tetragonal Cs2Si2S5 (I-42m); GGA-PBE; formation energy from the elements -1.02 eV/atom
rhombohedral MnNiO3 (R3c); r²SCAN+rVV10; formation energy from the elements -1.74 eV/atom
cubic Mg7Gd (Fm-3m); r²SCAN; formation energy from the elements 0.01 eV/atom
rhombohedral WCuCl6 (R3); r²SCAN+rVV10; formation energy from the elements -0.98 eV/atom
cubic PdTiSb (F-43m); r²SCAN; formation energy from the elements -0.56 eV/atom
monoclinic VPSO7 (P21); r²SCAN+rVV10; formation energy from the elements -2.07 eV/atom
orthorhombic Ti2Mg3B10 (Cmmm); GGA-PBE; formation energy from the elements -0.47 eV/atom
rhombohedral MnTeO3 (R3c); r²SCAN+rVV10; formation energy from the elements -1.35 eV/atom
SmAg4In (P63mc); r²SCAN; formation energy from the elements -0.26 eV/atom
RbMn2CrO6 (C2/m); r²SCAN; formation energy from the elements -2.14 eV/atom
cubic NiFe3 (Fm-3m); r²SCAN; formation energy from the elements -0.04 eV/atom
rhombohedral Cr5Al3O12 (R3); r²SCAN+U; formation energy from the elements -2.75 eV/atom
CaSnSiO5 (P-1); r²SCAN; formation energy from the elements -2.75 eV/atom
monoclinic NaN5 (Cm); HSE; formation energy from the elements 0.12 eV/atom
orthorhombic PbSbO2Br (Cmcm); r²SCAN+rVV10; formation energy from the elements -1.39 eV/atom
defect chalcopyrite Al2CdTe4; GGA-PBE; formation energy from the elements -0.47 eV/atom
orthorhombic La3BN4 (Pnma); r²SCAN; formation energy from the elements -1.52 eV/atom
Li2GeVO5 (P4/nmm); r²SCAN+rVV10; formation energy from the elements -2.35 eV/atom
LiTlO2 (R-3m); r²SCAN; formation energy from the elements -1.23 eV/atom
tetragonal AgBaGe5 (I-4m2); r²SCAN; formation energy from the elements -0.10 eV/atom
hexagonal Sn4Au3Li (P63mc); GGA-PBE; formation energy from the elements -0.29 eV/atom
monoclinic PtRb2Se5 (P21/m); r²SCAN+rVV10; formation energy from the elements -0.72 eV/atom
orthorhombic NiCaC2 (Amm2); GGA-PBE; formation energy from the elements -0.17 eV/atom
orthorhombic BiMn2Ba2As3 (Imm2); r²SCAN; formation energy from the elements -0.93 eV/atom